{"compound": "BiO₄Re", "space_group": "Cmcm, #63", "method": "r²SCAN", "permittivity at 633 nm (ε1)": -2.9, "permittivity at 633 nm (ε2)": 6.1}
{"compound": "NiSe₃Te₄Y₈", "space_group": "R3̄m, #166", "method": "r2SCAN+rVV10", "permittivity at 633 nm (ε1)": 0.95, "permittivity at 633 nm (ε2)": 5.8}
{"compound": "Ca3Cu4Sn4", "space_group": "C2/m", "method": "r²SCAN", "permittivity at 633 nm (ε1)": -4.2, "permittivity at 633 nm (ε2)": 14}
{"compound": "Sc2RhAg", "space_group": "Fm-3m", "method": "r²SCAN", "permittivity at 633 nm (ε1)": -2.2, "permittivity at 633 nm (ε2)": 9.6}
{"compound": "CoNbNi₄", "space_group": "F4̄3m, #216", "method": "r²SCAN", "permittivity at 633 nm (ε1)": -7.8, "permittivity at 633 nm (ε2)": 27}
{"compound": "InRh₅Sc₂", "space_group": "Pbam, #55", "method": "r²SCAN", "permittivity at 633 nm (ε1)": 8.4, "permittivity at 633 nm (ε2)": 19}
{"compound": "Co₂MgTa", "space_group": "Fm3̄m, #225", "method": "r²SCAN", "permittivity at 633 nm (ε1)": 14, "permittivity at 633 nm (ε2)": 24}
{"compound": "ordered AgTe₀.₅S₀.₅", "space_group": "C2, #5", "method": "r²SCAN", "permittivity at 633 nm (ε1)": -2.1, "permittivity at 633 nm (ε2)": 11}
{"compound": "Zn₂Zr", "space_group": "P6₃/mmc, #194", "method": "r²SCAN", "permittivity at 633 nm (ε1)": 0.96, "permittivity at 633 nm (ε2)": 16}
{"compound": "Ho3Cu4Sn4", "space_group": "Immm", "method": "r²SCAN", "permittivity at 633 nm (ε1)": 5.1, "permittivity at 633 nm (ε2)": 18}
{"compound": "Ga₁₁LaPd", "space_group": "C2/m, #12", "method": "r²SCAN", "permittivity at 633 nm (ε1)": -28, "permittivity at 633 nm (ε2)": 33}
{"compound": "CuGeHf", "space_group": "I4/mmm, #139", "method": "r²SCAN", "permittivity at 633 nm (ε1)": 6.9, "permittivity at 633 nm (ε2)": 20}
{"compound": "Ti2VMo", "space_group": "F-43m", "method": "r²SCAN", "permittivity at 633 nm (ε1)": -2.8, "permittivity at 633 nm (ε2)": 22}
{"compound": "MgPd₂Zn₁₀", "space_group": "Fmmm, #69", "method": "r²SCAN", "permittivity at 633 nm (ε1)": -21, "permittivity at 633 nm (ε2)": 20}
{"compound": "CoCuTi₂", "space_group": "P4/mmm, #123", "method": "r²SCAN", "permittivity at 633 nm (ε1)": 5.4, "permittivity at 633 nm (ε2)": 15}
{"compound": "Ir₃PdSi₄Sr₂", "space_group": "P4̄m2, #115", "method": "r²SCAN", "permittivity at 633 nm (ε1)": -10, "permittivity at 633 nm (ε2)": 11}
{"compound": "Ga₅Rh₄Y₂", "space_group": "Fmmm, #69", "method": "r²SCAN", "permittivity at 633 nm (ε1)": -0.46, "permittivity at 633 nm (ε2)": 17}
{"compound": "SrCa3Mg3", "space_group": "Cmmm", "method": "r²SCAN", "permittivity at 633 nm (ε1)": -7.9, "permittivity at 633 nm (ε2)": 5.7}
{"compound": "BaGeSi", "space_group": "Pmmm, #47", "method": "r²SCAN", "permittivity at 633 nm (ε1)": 7.4, "permittivity at 633 nm (ε2)": 10}
{"compound": "MgHf4Ir5", "space_group": "P4/mmm", "method": "r²SCAN", "permittivity at 633 nm (ε1)": -1.5, "permittivity at 633 nm (ε2)": 14}
{"compound": "AlC₂GeTa₄", "space_group": "P6̄m2, #187", "method": "r²SCAN", "permittivity at 633 nm (ε1)": -2.1, "permittivity at 633 nm (ε2)": 17}
{"compound": "PtS₂Se₄Ta₂", "space_group": "C2/m, #12", "method": "r2SCAN+rVV10", "permittivity at 633 nm (ε1)": 10, "permittivity at 633 nm (ε2)": 6.8}
{"compound": "MoNbZr", "space_group": "I4mm, #107", "method": "r²SCAN", "permittivity at 633 nm (ε1)": 1.3, "permittivity at 633 nm (ε2)": 34}
{"compound": "Al₃Ge₂Y₂", "space_group": "C2/m, #12", "method": "r²SCAN", "permittivity at 633 nm (ε1)": 4.3, "permittivity at 633 nm (ε2)": 28}
{"compound": "Mg5Rh2", "space_group": "Ibam", "method": "r²SCAN", "permittivity at 633 nm (ε1)": -12, "permittivity at 633 nm (ε2)": 17}
{"compound": "Ti2WRu", "space_group": "P4/mmm", "method": "r²SCAN", "permittivity at 633 nm (ε1)": 2.5, "permittivity at 633 nm (ε2)": 24}
{"compound": "Hf₃Rh₅", "space_group": "Pbam, #55", "method": "r²SCAN", "permittivity at 633 nm (ε1)": 3.5, "permittivity at 633 nm (ε2)": 26}
{"compound": "SrGa2Al2", "space_group": "I4/mmm", "method": "r²SCAN", "permittivity at 633 nm (ε1)": 16, "permittivity at 633 nm (ε2)": 26}
{"compound": "Ir₂La₄Rh", "space_group": "C2/m, #12", "method": "r²SCAN", "permittivity at 633 nm (ε1)": 4.4, "permittivity at 633 nm (ε2)": 16}
{"compound": "YAu6Al", "space_group": "C2/m", "method": "r²SCAN", "permittivity at 633 nm (ε1)": -12, "permittivity at 633 nm (ε2)": 20}
{"compound": "AuOY", "space_group": "P4/nmm, #129", "method": "r²SCAN", "permittivity at 633 nm (ε1)": 7.0, "permittivity at 633 nm (ε2)": 23}
{"compound": "Ca₉N₂Sb₃", "space_group": "P3̄m1, #164", "method": "r2SCAN+rVV10", "permittivity at 633 nm (ε1)": 2.8, "permittivity at 633 nm (ε2)": 4.3}